{"compound": "hexagonal La2O3", "space_group": "P-3m1", "system": "Al on the La site complexed with H at an interstitial site (Al_La–H_i), charge 0, spin 1/2, about C1 symmetry, nucleus: La with 7 O at 2.33 to 2.75 Å, 3.86 Å from the atom with the most spin", "method": "PBEsol on HSE06 geometries", "remark": "this charge is never the stable one; the cell is far too small for this state; the isotropic part lacks core polarization", "isotropic HFCC for lanthanum-139 [MHz]": 24.7, "¹³⁹La dipolar hyperfine term A_dip (A∥ = A_iso + 2A_dip) [MHz]": -0.34}